First-principles data

compound; symmetry; system; functional; remark; result
TaN; P6̄m2; Si incorporated on the Ta sublattice (Si_Ta), rich limits set by the pure elements or spontaneous vacancies, ignoring other compounds; optB86b-vdW on r²SCAN geometries; not checked against measurements; "E_sol(Si), Ta-rich, μ_Si = E_bulk(Si) 3.94 eV; E_sol(Si), N-rich, μ_Si = E_bulk(Si) 1.27 eV"
ML MoS₂ atop polar ML CuInP₂Se₆; -; 2×2 on 1×1 cells, the polar layer strained to fit, the polar layer's dipole away from MoS2, which lies on its side without the Cu; rev-vdW-DF2; not checked against measurements; "interlayer binding energy per unit area 17.70 meV/Å²; interlayer distance between facing atomic planes 3.330 Å; electrostatic potential step ΔV (upper minus lower vacuum) -0.437 V"
InGaZnO₄ (amorphous, low density, 5.24 g/cm³); -; O atom (bonded to 2 In and 1 Ga at 1.86 to 2.19 Å), defect-free, quenched sample 8; LAK on r²SCAN geometries; "such values missed their lab check; a learned potential made the glass"; nuclear quadrupole coupling constant C_Q of ¹⁷O 3.80 MHz
aqueous half-reaction [Ce(SO4)2(H2O)5] + H2O + e⁻ ⇌ [Ce(SO4)2(H2O)6]⁻; -; ligand, in any protonation state: sulfate; LC-ωPBE-D3(BJ)/SMD//B3LYP-D4 with no outer waters and a literature proton hydration energy; "the same calculation in ωB97M-V/SMD missed its lab check; the method's mean absolute error on like measurements is 0.44 V"; standard half-cell reduction potential versus SHE 2.10 V
sinoite (Si₂N₂O); -; Sb incorporated on the Si sublattice (Sb_Si), charge 0, spin 1/2, about C1 symmetry, nucleus: Si with 1 O at 1.63 Å and 3 N at 1.69 to 1.72 Å, 3.07 Å from the atom with the most spin; PBEsol on HSE06 geometries; -; spin-up minus spin-down electron count in the atom's Voronoi cell 0.006 electrons
low quartz (SiO₂); -; Fe at an interstitial site (Feᵢ), net spin 3 μB at charge +1 and 4 μB at charge 0, in a metastable form at charge 0; HISS; such values missed their lab check; "reorganization energy in charge state +1, from the optimized geometry of charge state 0 3.02 eV; dimensionless Huang–Rhys coupling constant S for the defect relaxing in charge state +1 from its charge 0 geometry 75; effective phonon frequency ħΩ for charge state +1 in the +1/0 configuration coordinate diagram 37 meV; effective phonon frequency ħΩ for charge state 0 in the +1/0 configuration coordinate diagram 30 meV; emission bandwidth at 0 K for hole capture by a center of charge 0 0.71 eV"
gaseous RuO3F; -; name: fluorotrioxoruthenium; CCSD(T)//ωB97X-D3(BJ); "not checked against measurements; spin-contaminated"; vertical detachment energy (VDE) of the anion 3.64 eV
W; Im3̄m; under a constant hydrostatic pressure of 8 GPa, in tension along [111], other stresses relaxed, stress and strain counted from the hydrostatic state; r²SCAN; -; d(W–W) (most elongated W–W bond, tensile strain ε = 27.5%) 3.470 Å
OH⁻-mediated Ge–Si bond scission in the SiGe model cluster GeH(SiH₃)(OH)-SiH₃ in water; -; 3 further explicit waters, etchant at 1 mol/L, associative path; r²SCAN-D4/SMD//B3LYP-D4; "this method missed its lab check; ωB97M-V's barriers for Ge and SiGe are far above those from measured etch rates"; "Gibbs free energy of activation ΔG‡ at 25 °C for the greatest climb from the reactants or any previously reached minimum 83.0 kJ mol⁻¹; log10 of the per-bond transition state theory rate in s⁻¹ at 25 °C in 1 M etchant -1.8"
O interstitial in amorphous In-Zn-O (In:Zn = 1:3); -; at a site where it rests at charge 0 as a peroxide ion, with O bonded to Zn at 1.98 Å, Zn at 2.04 Å, Zn at 2.42 Å, and O bonded to Zn at 1.98 Å, Zn at 2.04 Å; HSE06 (relaxed in HSE06); "a learned potential made the glass; not checked against measurements, and a related check on crystals missed; one site in one model"; "(1-/0) defect level below the bottom of the conduction band -0.18 eV; (2-/1-) defect level below the bottom of the conduction band 0.95 eV; (2-/0) defect level above the top of the valence band 1.75 eV; (1-/0) defect level above the top of the valence band 2.32 eV; (2-/1-) defect level above the top of the valence band 1.18 eV"
amorphous mixed oxide of indium, gallium and zinc in the atomic proportions 3:1:1; -; "O atom (neighbours In at 2.07 Å (which has 4 O), In at 2.22 Å (5 O), In at 2.25 Å (6 O), In at 2.35 Å (6 O); 2.72 Å from the defect) at an O vacancy (charge +1; the missing O was bonded to 3 In; nearest metals In at 2.1 Å, In at 2.1 Å, In at 2.1 Å, Ga at 3.5 Å and In at 3.8 Å)"; HSE06 on r²SCAN geometries; "not checked against measurements; a learned potential made the glass; this form is never the stable one in HSE06"; "isotropic hyperfine interaction constant of the ¹⁷O nucleus -68.1 MHz; principal ¹⁷O hyperfine coupling constant of smallest magnitude -51.5 MHz; ¹⁷O hyperfine coupling A_yy (intermediate-magnitude principal value) -53.1 MHz; ¹⁷O hyperfine tensor eigenvalue of greatest magnitude -99.6 MHz"
clean C54-TiSi₂(001) surface; -; "HfCl4 adsorbed on a full inhibitor layer of butylphosphonic acid (bound by BuPO3H2 → PC4H10O3* + H*; 3.8 per nm²), less one molecule per cell,, 1.57 nm² cell, gas at 10 Pa"; transition-state theory on optB88-vdW//r²SCAN+rVV10; "not checked against measurements; the slab has a lower form; with estimated vibrations"; log₁₀ of the equilibrium fractional surface coverage of the undissociated molecule at 250 °C, reactions excluded 0.0
F-covered amorphous HfO₂ (6.7 F atoms/nm²); -; ligand transfer F* + In(CH3)3 → CH3* + InF(CH3)2, which hands CH3 to a top Hf atom (originally bonded to 5 F and 1 O), 1.19 nm² cell; HSE06-D3(BJ)//r²SCAN+rVV10; "r2SCAN+rVV10 missed its lab check on barriers; a higher saddle may lie on the way; a lower path may exist; one patch of a glass that a learned potential made; the barrier may be largely the molecule's release from another site; the ligand ends on another atom; the surface is metastable, as it has a lower form"; effective activation energy E_a,eff (largest uphill climb from any state to a later one, desorption included) 2.42 eV
porous OSG low-k dielectric (SiCOH) with Si:CH3 = 3:2 (represented by Si₂₇C₁₈O₄₅H₅₄); -; one He atom, at one cell's bottleneck, centred 3.19 Å from the nearest atom of the undisturbed glass, closest contact He to H 3.22 Å; rev-vdW-DF2 on r²SCAN+rVV10 geometries; "not checked against measurements; the glass is a bond-switching model"; "gas permeation barrier, taken as the maximum insertion energy along the easiest path through the glass with respect to the free gas -0.02 eV; migration barrier from the lowest-energy site to the highest saddle point on the most favorable path through the glass 0.03 eV"
hydrogenated amorphous silicon, with 10% H (modelled as H12Si108); -; reaction Si-Si + H2O → Si-OH + H-Si of one molecule with one Si-Si bond, at one 2.34 Å bond picked as typical, with the attacked Si bonded to 4 Si, and the leaving Si to 4 Si at angles of 106°, 106° and 109° to the bond; r²SCAN on r²SCAN+rVV10 geometries; "not checked against measurements; a learned potential made the glass; some cells of the glass have a lower form"; energy of the pre-reaction complex relative to the gas-phase molecule and the bare glass 1.28 eV
wurtzite GaN; -; B–vacancy complex (B_Ga–V_Ga), net spin 2 μB at charge +1 and 3 μB at charge 0; HISS; "the same atoms are lower as another defect; may be a broken-symmetry spin state; the spin is unsure; other motions may carry the capture; such barriers missed their lab check, and real ones can be far lower"; non-radiative electron-capture barrier by Marcus theory, starting from charge state +1 1.63 eV
F at an interstitial site in amorphous In-Ga-Zn oxide (In:Ga:Zn = 2:3:1 at. ratio); -; charge -1, as a fluoride ion, with F bonded to In at 2.21 Å, In at 2.23 Å, In at 2.44 Å, In at 2.46 Å; r²SCAN; a learned potential made the glass; "highest local vibrational mode frequency of the defect (harmonic, frozen host) 367 1/cm; Bader charge on that F atom -0.81 e"
gaseous TaI3; -; -; ωB97M-V//PBE0-D3(BJ); -; electronic ground-state spin multiplicity 3
bcc Mo(110)/B/bcc Mo(110) junction with 7.1 B atoms per nm²; -; listed from the bottom up, close-packed rows parallel; r²SCAN + Landauer transport; "this method missed its lab check on sharp joins of pure metals; an idealized interface"; "area-normalized resistance 0.357 fΩ m²; mean reflection coefficient for electrons 29.2 %; Landauer–Büttiker conductance per unit area 0.8194 ×10¹⁵ S/m²"
Ti_2 on clean α-Al₂O₃(0001); -; lowest heaped or upright form; r²SCAN+rVV10; -; "smallest Ti-Ti separation within the cluster 2.07 Å; shortest adsorbate–O(surface) distance 2.10 Å; net Bader charge of the cluster 0.78 e; total Hirshfeld spin moment of the cluster 1.9 μB; energy to detach the cluster from the support with its shape held frozen (positive if bound) 3.94 eV"
cyclo[CCCH₂CHCHCHCH₂CH]* + O* → cyclo[CCCH₂CHCHCCH₂CH]* + OH* on Rh(111); -; -; optB88-vdW//rev-vdW-DF2; not checked against measurements; ΔE of reaction with adsorbates at infinite separation 0.33 eV
interface joining the (111) face of fcc aluminum to the (110) face of CsCl-type RuAl; -; listed from the bottom up, matched at 13:7 surface cells, strained by up to 1.2%, close-packed rows parallel; GGA-PBEsol; "the same calculation in r2SCAN missed its lab check; an idealized interface"; interfacial work of adhesion, RuAl overlayer on Al 3.88 J m-2
gaseous MoCp2Me⁺; -; triplet, cation of: bis(cyclopentadienyl)(methyl)molybdenum; PBE0-D3(BJ)//ωB97X-D3(BJ); a ground state's spin is unsure; electronic energy of the singlet state with respect to the triplet state 0.20 eV
CH₃N(CH₃)CH₂CHN(CH₃)CH₃_ad → CH₃N(CH₃)CHCHN(CH₃)CH₃_ad + H_ad on δ-Ni₂Si (100) (Ni-terminated, axes b < a < c); -; -; harmonic transition-state theory on RPBE//rev-vdW-DF2; -; "log10(k_1/s⁻¹), forward step, T = 200 °C 5.9; log10(k_1/s⁻¹), forward step, T = 300 °C 7.3; log10(k_1/s⁻¹), forward step, T = 400 °C 8.3; common logarithm of the rate constant of the back reaction in s⁻¹ per site, at 300 °C and unit coverages 6.1"
Si₃₆N₂₂C₂₈H₅₄ model of a-SiCN:H at 39 at% H; -; one CO2 molecule, at one cell's bottleneck, centred 2.18 Å from the nearest atom of the undisturbed glass, closest contact O to H 2.37 Å, at the transition state; r²SCAN+rVV10; "the glass is a bond-switching model; for the intact gas, which may also react with the glass; the top is approximate, as no saddle converged"; "7th highest harmonic frequency of the guest (host atoms fixed) 80 1/cm; 8th highest harmonic frequency of the guest (host atoms fixed) 40 1/cm"
amorphous In-Zn oxide (In:Zn = 5:1); -; "In atom (bonded to 5 O; 3.62 Å from the defect) at an O vacancy (charge +2; the missing O was bonded to 1 In and 2 Zn; nearest metals In at 2.4 Å, Zn at 2.4 Å, Zn at 2.7 Å, In at 3.6 Å and In at 3.7 Å)"; LAK on r²SCAN geometries; "such values missed their lab check, which had only other elements; a learned potential made the glass"; ¹¹⁵In nuclear quadrupole coupling constant (C_Q) -61 MHz
amorphous Si₃N₄ surface with 4.3 NH₂ nm⁻² and 4.3 NH nm⁻²; -; "(ethylcyclopentadienyl)(pyrrolyl)ruthenium adsorbed on a full inhibitor layer of acetic acid (bound by AcOH + NH2* → C2H3O2* + NH3; 4.3 per nm²), 1.16 nm² cell"; r²SCAN+rVV10; "not checked against measurements; one patch of a glass that a learned potential made; the slab has a lower form"; E_ads of the molecule (negative = bound) -0.86 eV
Co; P6₃/mmc; (0001) cleavage through a layer of substitutional Mo on Co sites, 4.78 Mo per nm² or 1 per 4 primitive cells of the plane, neutral cell, cut between atomic planes 1.98 Å apart; r²SCAN on rescaled PBEsol geometries; not checked against measurements; "change in work of separation per Mo solute atom vs. the undoped crystal, without surface relaxation 0.01 eV; critical cleavage stress σ_c for rigid separation, estimated at the PBEsol peak-stress opening 33.6 GPa; peak traction change Δσ_max/σ_max,0 relative to the pure crystal (estimated at the PBEsol peak opening) -3.3 %"
Mo(CH3C(CH2)(CH3)N) adsorbed on Mo/Si-terminated tetragonal MoSi2(110); -; -; rev-vdW-DF2; -; "shortest Mo–Si bond length between adsorbate and surface 2.25 Å; minimum Mo-Mo bond length between adsorbate and surface 2.47 Å; shortest C–Si bond length between adsorbate and surface 1.97 Å; shortest C–Mo bond length between adsorbate and surface 2.64 Å; shortest H–Mo bond length between adsorbate and surface 2.05 Å; shortest N–Si bond length between adsorbate and surface 1.86 Å"
the gas-phase reaction PH2(OH) → PH + H2O; -; -; transition-state theory on PBE0-D3(BJ); "not checked against measurements; the products need a change of spin"; "base-10 logarithm of the high-pressure limiting rate constant (in s⁻¹) at 200 °C -16.0; base-10 logarithm of the high-pressure limiting rate constant (in s⁻¹) at 300 °C -10.8; base-10 logarithm of the high-pressure limiting rate constant (in s⁻¹) at 400 °C -7.2"
TiSi; Pnma; nitrogen trapped by the titanium vacancy, N next to 2 Si and 3 Ti; PBEsol on rescaled r²SCAN geometries; not checked against measurements; "binding energy of interstitial nitrogen to the vacancy excluding ZPE (positive for attraction) 0.62 eV; E_b(N–vacancy) for interstitial N (positive = bound, incl. r²SCAN ZPE) 0.62 eV"
AlN(0001), with NH2 on three in four of the top Al atoms and NH3 on the rest; -; reaction N-H* + MoO2Br2 → N-MoO2Br* + HBr, 1.00 nm² cell, gas at 10 Pa; transition-state theory on optB88-vdW//r²SCAN+rVV10; "r2SCAN+rVV10 missed its lab check on sticking probabilities; the polar slab has an unscreened field"; log10 of the reaction probability at 250 °C -3.9